Calculated properties

1. Gd₃ScO in Pm3̄m: AM05+U (remark: not the ground state) magnetic moment 4.44 μB/atom
2. TaFeNiAl in I-4m2: HISS magnetic moment 0.50 μB/atom
3. LaGdLu₂Co₄Si₄ in Imm2: DFT-r2SCAN magnetic moment 0.58 μB/atom
4. WV3S6Te2 in P3m1: HSE12s magnetic moment 0.26 μB/atom
5. B2 CoFe in Pm3̄m, (110) plane strained biaxially by -1.2%: DFT-PBEsol magnetic moment 2.24 μB/atom [experiment: unstrained CoFe (Pm-3m): saturation moment per atom = 2.5 μB (0 K)]
6. Ni₂PbO₄ in Fd3̄m: PBEsol+SOC magnetic moment 0.43 μB/atom
7. BaNiZnF₆ in P312: TASK magnetic moment 0.22 μB/atom
8. GdTlS2 in R-3m: DFT-r2SCAN magnetic moment 1.75 μB/atom